cubic PbSe (111)/orthorhombic Rb2Se3 (110) heterojunction
functional: r2SCAN+rVV10 with HSE06 band edges
hole barrier from PbSe into Rb2Se3: 0.76 eV

Zn0.5Mg0.5S0.0625Se0.9375/CdMgS (Cd fraction 0.3125) heterojunction, pseudomorphic on Cd0.3125Mg0.6875S(001)
functional: HSE06 + spin-orbit coupling
electron barrier from Zn0.5Mg0.5S0.0625Se0.9375 into Cd0.3125Mg0.6875S: -0.177 eV
hole barrier from Zn0.5Mg0.5S0.0625Se0.9375 into Cd0.3125Mg0.6875S: 0.807 eV
calculated band gap of Zn0.5Mg0.5S0.0625Se0.9375: 2.901 eV
calculated band gap of Cd0.3125Mg0.6875S: 3.532 eV